At the optB88-vdW//rev-vdW-DF2 level, the reaction Mo((CH3)3CN)2(N(CH3)2)2* → Mo((CH3)3CN)2(CH3NCH2)(N(CH3)2)* + H* on Si-terminated Mo3Si(110) (remark: this method puts whole depositions too far uphill) shows a ΔrE for separately adsorbed species of 0.35 eV.
According to rev-vdW-DF2, W(CH2)(CH3)(ads) → W(CH3)(ads) + CH2(ads) on Si-terminated t-WSi2(112) (remark: this method puts whole depositions too far uphill; the surface itself rearranges) has a ΔrE for separately adsorbed species of 0.13 eV.
At the optB88-vdW//r2SCAN+rVV10 level, the reaction N-H* + HfCp(NMe2)3 → N-Hf(C5H5)(NMe2)2* + HNMe2 (HfCp(NMe2)3 = (cyclopentadienyl)tris(dimethylamido)hafnium) at a full inhibitor layer of hexafluoroacetylacetone (enol) (bound by Hhfac + NH2* → C5HO2F6* + NH3; 1.7 per nm²) on a-Si3N4 slab terminated by NH2 (4.3 nm⁻²) and NH (4.3 nm⁻²) (1.16 nm² cell) (remark: not checked against measurements; its edge-sharing tetrahedra may be unusually reactive; one patch of a glass that a learned potential made; the separated products may be too high; the slab has a lower form) shows an overall reaction energy, separated reactants to separated products of 0.81 eV.
According to rev-vdW-DF2, the reaction NiCl2* + SiH3* → NiCl* + SiH3Cl* on the Si-terminated NiSi2(111) surface (remark: this method puts whole depositions too far uphill) has a ΔrE for separately adsorbed species of 0.00 eV.
At the rev-vdW-DF2//r2SCAN+rVV10 level, the reaction P (second layer) + Si (top layer) → P (top layer) + Si (second layer) (direct exchange between the top two layers; the two bonded atoms swap places directly, with no adatom or vacancy to help) on clean Si(001)-2×1, strained by +3.0% in its plane (2.51 nm² cell) (remark: not checked against measurements; a bare dimer is flat rather than buckled in some state; on this stretched face a flat dimer may be lower) shows an energy of reaction of -0.46 eV.
At the rev-vdW-DF2 level, MoO2Br2* dissociation to MoOBr2* + O* at the (110) surface of molybdenum (remark: this method puts whole depositions too far uphill) shows a ΔrE for separately adsorbed species of -0.08 eV.
According to r2SCAN+rVV10//rev-vdW-DF2, scission of surface-bound CH3N(CH2)CH2C(CH3)(O)O into surface-bound CH3N(CH2)CH2 and CH3C(O)O on Cu(111) (remark: not checked against measurements) has a ΔrE for separately adsorbed species of -0.34 eV.
At the r2SCAN+rVV10//rev-vdW-DF2 level, the splitting of surface-bound SiHCH3 into surface-bound CH3 and SiH on the Si-terminated (210) face of TiSi (b shortest, a longest) (remark: not checked against measurements) shows a ΔrE for separately adsorbed species of 0.82 eV.
At the RPBE//rev-vdW-DF2 level, scission of surface-bound CCHCHCHCCHCHC into surface-bound CCHCHCHC and CHCHC on Rh(111) (remark: not checked against measurements) shows a ΔrE for separately adsorbed species of 0.06 eV.
At the rev-vdW-DF2 level, the reaction CH3NHCH2CH2N(CH3)CH3* → CH3N(CH3)CH2CH2NCH3* + H* on Ni/Si-terminated NiSi(111) (remark: not checked against measurements) shows a ΔrE for separately adsorbed species of -0.67 eV.
According to rev-vdW-DF2, the reaction CH3CH* → CH2CH* + H* on Al-terminated RuAl(100) (remark: not checked against measurements) has a ΔrE for separately adsorbed species of 0.21 eV.
At the optB88-vdW//rev-vdW-DF2 level, the reaction AlH(acac)* → Al(acac)* + H* on Ru(0001) (acac: acetylacetonate) (remark: this method puts whole depositions too far uphill) shows a ΔrE for separately adsorbed species of -0.03 eV.